* CsKSnCl6 [F-43m], (110) surface, 11.1 Å film: DFT (PBE) average nearest-neighbor distance 2.696 Å, slab thickness between the outermost nuclei 10.76 Å, shortest nearest-neighbor distance 2.444 Å
* chromium antimonide, (10-10)-cut slab, thickness of about 10 Å, with substitution of the outermost Sb by As: DFT (PBE) average nearest-neighbor distance 2.656 Å, thickness t measured between outermost atomic centres 8.562 Å, substituent–host nearest-neighbor distance in the film 2.572 Å